| crystal | symmetry | case | functional | remark | result |
|---|---|---|---|---|---|
| monoclinic Sc₅NO₅ (100) | C2/m, No. 12 | 4.7 Å slab | DFT (r2SCAN) | - | DOS within ~0.2 eV of EF 0.474 states/eV per atom |
| tetragonal Sr₂Ca₂Mg intermetallic | I4/mmm, No. 139 | (100) facet, 8.3 Å slab | DFT (r2SCAN) | - | work function Φ 2.69 eV |
| RuB2 | Pmmn | Si substituting for Ru, 25% Si | DFT (r2SCAN) | - | a-axis lattice constant 2.871 Å; b-axis lattice constant 4.638 Å; lattice parameter c 3.977 Å; average of the 8 shortest interatomic distances from the doping site 2.169 Å; per-atom volume change ΔV/V0 -1.519 % |
| Nb3Cr3C | Fd-3m | W substituting for Nb, 1 in 12 | DFT (PBEsol) | - | DOS within ~0.4 eV of EF 0.850 states/eV per atom |
| Zr2TiNbN4 | P4mm | (110) surface, 4.4 Å film | DFT (r2SCAN) | - | computed energy gap 0.00 eV |
| cubic TiTaW₂ intermetallic | F4̄3m, No. 216 | (110) facet, 4.5 Å slab | hybrid DFT (HSE06) | - | work function Φ 4.59 eV |
| tetragonal calcium manganese ruthenium silicide CaMnRuSi₂ | I4̄m2, No. 119 | - | DFT (PBEsol) | - | computed energy gap 0.00 eV |
| Cu2ZnCl4 | I-42m | (101) surface, 9.5 Å film | DFT (PBEsol) | - | IP 5.80 eV |
| Na4HF3 | Pm-3m | Li substituting for Na (next to 4 F and 2 H), 1 in 16 | r2SCAN+D3(BJ)-ATM | - | substitution energy E_sub -0.08 eV |
| monoclinic IrPTe | P2₁/c, No. 14 | - | hybrid DFT (HSE06) | - | computed energy gap 1.32 eV |
| orthorhombic TaW₂Mo intermetallic | Imm2, No. 44 | (010) facet, 11.2 Å slab | DFT (r2SCAN) | - | surface formation energy 3.22 J m-2 |
| orthorhombic CrPd₆Ru₂ intermetallic | Immm, No. 71 | - | MACE-MPA-0 (machine-learned potential) | - | bulk modulus B0 164 GPa |
| orthorhombic TiTa₆W₅ intermetallic | Immm, No. 71 | neutral tantalum-site vacancy (next to 1 Ti and 7 W), supercell size: 24 atoms, reference: pure elements | PET-OMAD-S (machine-learned potential) | - | formation enthalpy 4.37 eV |
| trigonal calcium palladium platinum oxide Ca₂PdPtO₆ | P312, No. 149 | - | hybrid DFT (HSE06) | - | atomic volume 13.6 Å^3/atom |
| cubic protactinium oxide PaO₂ (110) | Fm3̄m, No. 225 | 3.8 Å slab | r2SCAN-L | - | DOS within ~0.2 eV of EF 1.534 states/eV per atom |
| rhombohedral Sn₂Ge₂STe₃ | R3m, No. 160 | - | DFT (LDA) | - | computed widest gap in the density of states around EF 0.362 eV; computed gap between the highest occupied and lowest unoccupied levels 0.362 eV |
| rhombohedral Ta₂Mo₃ intermetallic | R3̄m, No. 166 | - | DFT (r2SCAN) | - | a-axis lattice constant 4.512 Å; lattice parameter c 14.02 Å |
| orthorhombic Sc₆IrCo₅ intermetallic | Cmmm, No. 65 | (010) facet, 13.1 Å slab | vdW-DF-cx | doubtful: it includes the strain energy of another functional's geometry | surface formation energy 2.28 J m-2 |
| triclinic CaSbO₄ (110) | P1̄, No. 2 | 11.4 Å slab | HSEsol | - | IP 7.39 eV |
| monoclinic zirconium tantalum carbide Zr₃Ta₅C₈ | Cm, No. 8 | neutral tantalum-site vacancy (site 2 of 5), supercell size: 48 atoms, reference: pure elements | hybrid DFT (HSE06) | doubtful: it includes the strain energy of another functional's geometry | formation enthalpy 6.41 eV |
| tetragonal Nb₂Hf₂CN₃ | P4/mmm, No. 123 | neutral hafnium-site vacancy (next to 2 C and 4 N), 32-site supercell | v2-sregTM | - | DOS within ~0.4 eV of EF 0.304 states/eV per atom |
| rhombohedral sodium calcium lead chloride Na₂CaPbCl₆ | R3, No. 146 | sulfur substitutional on chlorine (site 2 of 2), 1 in every 18 substituted | SevenNet-0+D3(BJ) (machine-learned potential) | - | substitution energy E_sub 2.59 eV |
| orthorhombic NbBr₂I₂ | Immm, No. 71 | selenium substitutional on iodine (site 1 of 2), 1 in every 16 substituted | rVV10 | - | M_tot per cell 1 Bohr magnetons; maximum local spin moment 0.331 Bohr magnetons |
| monoclinic zirconium titanium antimonide ZrTiSb₂ | P2₁, No. 4 | - | PET-OMat-S (machine-learned potential) | - | bulk modulus B0 103 GPa |
| L12 Ir₃V | - | niobium substitutional on vanadium, 1 in every 8 substituted | rev-vdW-DF2 | doubtful: it includes the strain energy of another functional's geometry | substitution energy E_sub -0.44 eV |
| hexagonal Y₂CuAl₃ intermetallic | P6₃/mmc, No. 194 | (101̄0) facet, 9.5 Å slab | hybrid DFT (HSE06) | - | computed energy gap 0.00 eV |
| tetragonal Pd₅YMgAsP | P4mm, No. 99 | - | MACE-MPA-0 (machine-learned potential) | - | enthalpy of formation -0.79 eV per atom |
| trigonal AlGaPAs | P3m1, No. 156 | neutral aluminum-on-phosphorus antisite defect, 36-site supercell | AK13 | - | maximum local spin moment 0.190 Bohr magnetons |
| monoclinic indium tantalum oxide InTaO₄ (001) | C2/m, No. 12 | 6.6 Å slab | HSEsol | - | IP 9.13 eV |
| Nb8Rh | I4/mmm | (110) surface, 13.7 Å film | hybrid DFT (HSE06) | - | computed energy gap 0.00 eV |
| tetragonal Cs₂TeCl₄I₂ (101) | I4/mmm, No. 139 | 6.3 Å slab | DFT (LDA) | - | computed smallest direct gap 2.385 eV |
| Y4CSn2 | I4/mmm | Ga substituting for Sn, 1 in 10 | DFT (r2SCAN) | - | substitution energy E_sub 1.08 eV |